DFT results

the gas-phase dissociative ionization e⁻ + BeBr2 → BeBr + Br⁺ + 2 e⁻ / PBE0-D3(BJ)//ωB97X-D3(BJ) (remark: not checked against measurements) / reaction threshold energy from thermochemistry at 0 K 16.47 eV
the gas-phase dissociative ionization e⁻ + SnCl3(StBu) → SnCl2(StBu)⁺ + Cl + 2 e⁻ / PBE0-D3(BJ)//ωB97X-D3(BJ) (remark: not checked against measurements) / reaction threshold energy from thermochemistry at 0 K 11.09 eV